1. amorphous In-Ga-Zn oxide (In:Ga:Zn = 1:4:1), Zn atom (bonded to 5 O; 2.91 Å from the defect) at an O vacancy holding one H (charge -1; as H on metal; the missing O was bonded to 2 Ga; nearest metals Ga at 1.9 Å, Ga at 2.3 Å, Zn at 2.6 Å, Ga at 2.9 Å and Zn at 3.0 Å): LAK on r²SCAN geometries (remark: such values missed their lab check; a learned potential made the glass; metals trap two of the electrons, and in HSE06 such forms are almost never as stable as charge +1) ⁶⁷Zn quadrupolar coupling constant C_Q -13.2 MHz
2. non-crystalline InGaZnO4, Zn atom (bonded to 4 O; 2.82 Å from the defect) at an O vacancy holding two H (charge 0; as one H on metal and a hydroxyl; the missing O was bonded to 3 In; nearest metals In at 2.0 Å, In at 2.2 Å, In at 2.3 Å, Zn at 3.0 Å and In at 3.2 Å): r2SCAN (remark: such values missed their lab check; a learned potential made the glass; includes a lasting rearrangement of the glass) ⁶⁷Zn quadrupolar coupling constant C_Q 23.7 MHz, quadrupole asymmetry parameter η 0.56
3. amorphous In-Ga-Zn oxide (In:Ga:Zn = 1:1:4), Zn atom (bonded to 4 O at 1.97 to 2.09 Å), defect-free, quenched sample 6: r²SCAN with semicore states (remark: such values missed their lab check; a learned potential made the glass) ⁶⁷Zn quadrupolar coupling constant C_Q 15.8 MHz
4. non-crystalline In–Ga–Zn oxide with [In]:[Ga]:[Zn] = 1:3:6, Zn atom (bonded to 4 O; 2.85 Å from the defect) at an O vacancy holding one H (charge +1; as H on metal; the missing O was bonded to 1 In, 1 Ga and 2 Zn; nearest metals Zn at 1.9 Å, Zn at 2.0 Å, Ga at 2.4 Å, In at 2.4 Å and Zn at 2.9 Å): HSE06 on r²SCAN geometries (remark: such values missed their lab check; a learned potential made the glass) ⁶⁷Zn quadrupolar coupling constant C_Q 30.4 MHz
5. amorphous In-Zn oxide (In:Zn = 1:5), Zn atom (bonded to 4 O; 1.73 Å from the defect) at an O vacancy (charge +2; the missing O was bonded to 1 In and 3 Zn; nearest metals Zn at 1.7 Å, Zn at 1.9 Å, Zn at 2.5 Å, In at 2.7 Å and Zn at 3.3 Å): LAK on r²SCAN geometries (remark: such values missed their lab check; a learned potential made the glass; includes a lasting rearrangement of the glass) ⁶⁷Zn quadrupolar coupling constant C_Q 11.1 MHz
6. a-GaZnO (Ga:Zn = 1:2), Zn atom (bonded to 4 O; 2.44 Å from the defect) at an O vacancy holding one H (charge -1; as H on metal; the missing O was bonded to 1 Ga and 2 Zn; nearest metals Zn at 1.5 Å, Ga at 1.6 Å, Zn at 1.9 Å, Ga at 3.2 Å and Zn at 3.2 Å): LAK on r²SCAN geometries (remark: such values missed their lab check; a learned potential made the glass; metals trap two of the electrons, and in HSE06 such forms are almost never as stable as charge +1) ⁶⁷Zn quadrupolar coupling constant C_Q 20.6 MHz
7. a-InZnO (In:Zn = 1:2), Zn atom (bonded to 4 O; 2.77 Å from the defect) at interstitial H (charge -1; as a hydroxyl; nearest metals Zn at 2.5 Å, Zn at 2.6 Å, Zn at 2.7 Å, Zn at 2.8 Å and Zn at 2.9 Å): r2SCAN (remark: such values missed their lab check; a learned potential made the glass; it may ionize in a larger cell; metals trap two of the electrons, and in HSE06 such forms are almost never as stable as charge +1; includes a lasting rearrangement of the glass) ⁶⁷Zn quadrupolar coupling constant C_Q 14.5 MHz, quadrupole asymmetry parameter η 0.44
8. a-GaZnO (Ga:Zn = 1:5), Zn atom (bonded to 4 O; to 5 O without the defect; 2.29 Å from the defect) at an O vacancy holding one H (charge +1; as H on metal; the missing O was bonded to 5 Zn; nearest metals Zn at 1.9 Å, Zn at 2.3 Å, Zn at 2.3 Å, Zn at 2.4 Å and Zn at 2.7 Å): HSE06 on r²SCAN geometries (remark: such values missed their lab check; a learned potential made the glass) ⁶⁷Zn quadrupolar coupling constant C_Q -22.5 MHz
9. a-InZnO (In:Zn = 1:1), Zn atom (neighbours O at 1.99, 2.01, 2.03 and 2.08 Å; nearest metal Zn at 2.96 Å; 2.26 Å from the defect) at interstitial H (charge +1; as a hydroxyl; nearest metals Zn at 2.3 Å, Zn at 2.3 Å, Zn at 2.6 Å, In at 2.6 Å and In at 2.8 Å): LAK on r²SCAN geometries (remark: such values missed their lab check; a learned potential made the glass) ⁶⁷Zn quadrupolar coupling constant C_Q 22.3 MHz, quadrupole asymmetry parameter η 0.45
10. a-InZnO (In:Zn = 2:1), Zn atom (bonded to 4 O at 1.94 to 2.01 Å), defect-free, quenched sample 6: r²SCAN with semicore states (remark: such values missed their lab check; a learned potential made the glass) ⁶⁷Zn quadrupolar coupling constant C_Q -8.8 MHz
11. a-InZnO (In:Zn = 1:3), Zn atom (bonded to 4 O at 2.00 to 2.08 Å), defect-free, quenched sample 5: LAK on r²SCAN geometries (remark: such values missed their lab check; a learned potential made the glass) ⁶⁷Zn quadrupolar coupling constant C_Q 13.3 MHz
12. non-crystalline In–Ga–Zn oxide with [In]:[Ga]:[Zn] = 2:1:3, Zn atom (bonded to 4 O; 3.33 Å from the defect) at an O vacancy holding one H (charge +1; as H on metal; the missing O was bonded to 2 In and 2 Zn; nearest metals Zn at 2.0 Å, In at 2.1 Å, In at 2.4 Å, Zn at 2.5 Å and Zn at 3.5 Å): LAK on r²SCAN geometries (remark: such values missed their lab check; a learned potential made the glass) ⁶⁷Zn quadrupolar coupling constant C_Q 22.4 MHz
13. amorphous In-Ga-Zn oxide (In:Ga:Zn = 5:1:3), Zn atom (bonded to 4 O; 3.93 Å from the defect) at an O vacancy (charge 0; the missing O was bonded to 1 In, 1 Ga and 1 Zn; nearest metals Ga at 1.4 Å, Zn at 1.6 Å, In at 2.1 Å, Zn at 3.3 Å and Zn at 3.4 Å): r2SCAN (remark: such values missed their lab check; a learned potential made the glass) ⁶⁷Zn quadrupolar coupling constant C_Q -22.3 MHz, quadrupole asymmetry parameter η 0.89
14. a-GaZnO (Ga:Zn = 1:1), Zn atom (bonded to 4 O at 1.91 to 2.08 Å), defect-free, quenched sample 4: r²SCAN with semicore states (remark: such values missed their lab check; a learned potential made the glass) ⁶⁷Zn quadrupolar coupling constant C_Q 23.9 MHz
15. amorphous Ga-Zn oxide (Ga:Zn = 2:1), Zn atom (bonded to 4 O; 3.37 Å from the defect) at an O vacancy holding one H (charge -1; as H on metal; the missing O was bonded to 2 Ga and 1 Zn; nearest metals Ga at 1.6 Å, Zn at 1.8 Å, Ga at 3.1 Å, Zn at 3.4 Å and Ga at 3.5 Å): r2SCAN (remark: such values missed their lab check; a learned potential made the glass; metals trap two of the electrons) ⁶⁷Zn quadrupolar coupling constant C_Q 30.0 MHz, quadrupole asymmetry parameter η 0.18
16. non-crystalline In–Ga–Zn oxide with [In]:[Ga]:[Zn] = 5:1:6, Zn atom (bonded to 4 O; to 5 O without the defect; 2.35 Å from the defect) at an O vacancy (charge 0; the missing O was bonded to 2 In and 2 Zn; nearest metals In at 1.6 Å, In at 1.9 Å, Zn at 2.3 Å, Zn at 2.7 Å and Zn at 2.9 Å): HSE06 on r²SCAN geometries (remark: such values missed their lab check; a learned potential made the glass) ⁶⁷Zn quadrupolar coupling constant C_Q 21.7 MHz
17. non-crystalline In–Ga–Zn oxide with [In]:[Ga]:[Zn] = 1:1:2, Zn atom (bonded to 4 O; 3.97 Å from the defect) at interstitial H (charge +1; as a hydroxyl; nearest metals Ga at 2.5 Å, Zn at 2.6 Å, Ga at 2.7 Å, In at 2.7 Å and In at 2.8 Å): r2SCAN (remark: such values missed their lab check; a learned potential made the glass; includes a lasting rearrangement of the glass) ⁶⁷Zn quadrupolar coupling constant C_Q 19.7 MHz, quadrupole asymmetry parameter η 0.25
18. amorphous In-Ga-Zn oxide (In:Ga:Zn = 3:2:1), Zn atom (bonded to 4 O; to 5 O without the defect; 2.37 Å from the defect) at interstitial H (charge -1; as a hydroxyl; nearest metals Zn at 2.4 Å, Ga at 2.4 Å, Ga at 2.5 Å, Ga at 2.7 Å and In at 2.9 Å): HSE06 on r²SCAN geometries (remark: such values missed their lab check; a learned potential made the glass; metals trap two of the electrons, and in HSE06 such forms are almost never as stable as charge +1; includes a lasting rearrangement of the glass) ⁶⁷Zn quadrupolar coupling constant C_Q -25.7 MHz
19. non-crystalline In–Ga–Zn oxide with [In]:[Ga]:[Zn] = 1:3:2, Zn atom (bonded to 4 O; 3.38 Å from the defect) at interstitial H (charge +1; as a hydroxyl; nearest metals Ga at 2.3 Å, Ga at 2.4 Å, Zn at 2.5 Å, Zn at 2.9 Å and Ga at 3.1 Å): HSE06 on r²SCAN geometries (remark: such values missed their lab check; a learned potential made the glass; includes a lasting rearrangement of the glass) ⁶⁷Zn quadrupolar coupling constant C_Q -18.8 MHz
20. a-InZnO (In:Zn = 5:1), Zn atom (bonded to 5 O at 2.01 to 2.35 Å), defect-free, quenched sample 4: LAK on r²SCAN geometries (remark: such values missed their lab check; a learned potential made the glass) ⁶⁷Zn quadrupolar coupling constant C_Q 28.6 MHz
21. non-crystalline In–Ga–Zn oxide with [In]:[Ga]:[Zn] = 2:3:1, Zn atom (bonded to 4 O; 3.47 Å from the defect) at an O vacancy holding one H (charge +1; as H on metal; the missing O was bonded to 2 In and 2 Ga; nearest metals Ga at 1.9 Å, Ga at 2.2 Å, In at 2.4 Å, In at 2.4 Å and Zn at 3.5 Å): LAK on r²SCAN geometries (remark: such values missed their lab check; a learned potential made the glass) ⁶⁷Zn quadrupolar coupling constant C_Q 26.5 MHz
22. non-crystalline In–Ga–Zn oxide with [In]:[Ga]:[Zn] = 10:1:1, Zn atom (bonded to 4 O; 3.17 Å from the defect) at an O vacancy with one H 2.6 Å away (charge -1; as H on metal; the missing O was bonded to 3 In; the metals nearest to the vacant site are In at 1.9 Å, In at 2.2 Å, In at 2.3 Å, In at 2.9 Å and Zn at 3.2 Å): r2SCAN (remark: such values missed their lab check; a learned potential made the glass; it may ionize in a larger cell; metals trap two of the electrons, and in HSE06 such forms are almost never as stable as charge +1) ⁶⁷Zn quadrupolar coupling constant C_Q -17.9 MHz, quadrupole asymmetry parameter η 0.72
23. non-crystalline In–Ga–Zn oxide with [In]:[Ga]:[Zn] = 3:1:1, Zn atom (bonded to 6 O; 3.75 Å from the defect) at interstitial H (charge -1; as H on metal; nearest metals Zn at 1.7 Å, In at 1.8 Å, Zn at 2.8 Å, Ga at 3.1 Å and In at 3.2 Å): LAK on r²SCAN geometries (remark: such values missed their lab check; a learned potential made the glass; usually not the lowest form at this charge) ⁶⁷Zn quadrupolar coupling constant C_Q -16.1 MHz
24. non-crystalline In–Ga–Zn oxide with [In]:[Ga]:[Zn] = 4:1:1, Zn atom (bonded to 4 O; 2.89 Å from the defect) at an O vacancy holding one H (charge -1; as H on metal; the missing O was bonded to 2 In, 1 Ga and 1 Zn; nearest metals In at 1.7 Å, Ga at 1.8 Å, Zn at 2.3 Å, In at 2.5 Å and Zn at 3.8 Å): LAK on r²SCAN geometries (remark: such values missed their lab check; a learned potential made the glass; metals trap two of the electrons, and in HSE06 such forms are almost never as stable as charge +1) ⁶⁷Zn quadrupolar coupling constant C_Q -23.5 MHz